Computed values

G0W0 from PBEsol gives KNb2S4 (Imm2) (start: PBEsol) a quasiparticle renormalization factor Z at EF from G₀W₀ on top of PBEsol of 0.6, a band narrowing at EF from PBEsol to G0W0 of -6 % and a G0W0 occupied bandwidth (PBEsol starting point) of 0.59 eV.
G0W0 from PBEsol gives LiSn4S8 (R-3m) (start: PBEsol) a quasiparticle renormalization factor Z at EF from G₀W₀ on top of PBEsol of 0.646, a band narrowing at EF from PBEsol to G0W0 of -10 % and a G0W0 occupied bandwidth (PBEsol starting point) of 1.20 eV.
G0W0 from PBEsol gives L21 Cu2TiAl (start: PBEsol) a quasiparticle renormalization factor Z at EF from G₀W₀ on top of PBEsol of 0.65, a band narrowing at EF from PBEsol to G0W0 of -9 % and a G0W0 occupied bandwidth (PBEsol starting point) of 10.16 eV.
G0W0 from PBEsol gives TiNbB2 (Amm2) (start: PBEsol) a quasiparticle renormalization factor Z at EF from G₀W₀ on top of PBEsol of 0.7, a band narrowing at EF from PBEsol to G0W0 of -9 % and a G0W0 occupied bandwidth (PBEsol starting point) of 11.49 eV.